## MgSeTeZn(10-14) surface (R3m, No. 160), Zn termination above TeSe, from the bulk band edges
HSE06 results
CBM depth below vacuum: 3.05 eV

## InP4N7 (Pmn21), (010) surface, ending in In (out of InP2) over 2 N, 2 P (out of InP2) and 3 N, from the bulk band edges
r2SCAN results
CBM depth below vacuum: 2.17 eV

## Ag<sub>2</sub>MgSSe<sub>3</sub>Si(0 0 1) surface (Cm, No. 8), half a layer of Ag termination above Se, from the bulk band edges
HSE06 results
CBM depth below vacuum: 3.55 eV

## CaLaPS(10-17) surface (R3m, No. 160), half a layer of Ca termination above P, from the bulk band edges
HSE06 results
CBM depth below vacuum: 2.69 eV